{"formula": "low-density amorphous InGaZnO4 (5.24 g/cm³)", "case": "H atom (neighbours Zn at 1.62 Å (which has 4 O), In at 2.23 Å (4 O); nearest O at 2.76 and 2.97 Å) at an O vacancy holding one H (charge 0; as H on metal; the missing O was bonded to 1 In, 1 Ga and 1 Zn; nearest metals Zn at 1.9 Å, In at 2.3 Å, Ga at 3.2 Å, In at 3.7 Å and In at 3.8 Å)", "xc": "HSE06 on r2SCAN geometries", "remark": "a learned potential made the glass; it may ionize in a larger cell; this form is never the stable one in HSE06", "net s spin on the atom (in its PAW sphere) [electrons]": 0.006}